Computed values

formula & functional & concentration coefficient of the stacking fault energy (SFE) [mJ/m² per at.%] & SF energy of the undoped metal [mJ/m²] & volume change per dissolved impurity atom [Å^3] \\
\hline
Ag in Cu & DFT-r2SCAN & -1.00 & 51.1 & 6.21 \\
Ca in the Cu matrix & DFT-r2SCAN & -4.32 & 51.1 & 14.2 \\
La in Cu & DFT-r2SCAN & -7.97 & 51.1 & 22.4 \\
Rh in the Cu matrix & DFT-r2SCAN & 2.22 & 51.1 & 2.98 \\
Li in the Cu matrix & DFT-r2SCAN & -1.20 & 51.1 & 0.374 \\